DFT results

Task: estimate the LDA result for ScTaCd2As2 [F222] (on the lattice of ScTaGa2As2).
Answer: density of states within about 0.2 eV of the Fermi level 0.688 states/eV per atom

Q: What does PBEsol give for cubic tantalum monoarsenide [Fm-3m, cubic]?
A: The density of states within about 0.2 eV of the Fermi level is 0.786 states/eV per atom, the mean Fermi velocity is 6.031 10⁵ m/s and the energy relative to the I41md structure is 586.2 meV/atom.

Q: What does optB88-vdW give for tetragonal Cu2NCl [P-4m2, tetragonal]?
A: The density of states within about 0.2 eV of the Fermi level is 0.464 states/eV per atom and the mean Fermi velocity is 3.523 10⁵ m/s.

Q: What does vdW-DF give for MoWO5 [Amm2]?
A: The density of states within about 0.2 eV of the Fermi level is 0.330 states/eV per atom.